[r2SCAN] bismuth gallium fluoride BiGaF₆ [R3̄]: Pugh's ductility index (B/G) = 0.97, longitudinal wave velocity = 2.92 km/s, sound velocity vT (shear mode) = 1.92 km/s, Debye-averaged speed of sound = 2.10 km/s, ΘD = 257 K, glass limit of κ_lat = 0.63 W m⁻¹ K⁻¹